DFT results

Calculations on orthorhombic potassium copper niobium sulfide KCu$_{2}$NbS$_{4}$ in Ama2 with r²SCAN+rVV10 yield a volume of 23 Å³ per atom.

Calculations on orthorhombic rubidium yttrium cadmium telluride RbYCdTe$_{3}$ in Cmcm with r²SCAN+rVV10 yield a bulk modulus of 22 GPa.

With r2SCAN, we obtain for triclinic Mn$_{6}$SrO$_{12}$F in P1 a volume of 14 Å³ per atom.

With G₀W₀@r²SCAN (with r²SCAN's spin-orbit coupling added), we obtain for triclinic Bi$_{3}$O$_{4}$HF$_{2}$ in P1 a calculated least direct gap by G0W0 with spin-orbit coupling of 4.48 eV and a calculated excess of the least direct gap over the band gap by G0W0 with spin-orbit coupling of 0.12 eV.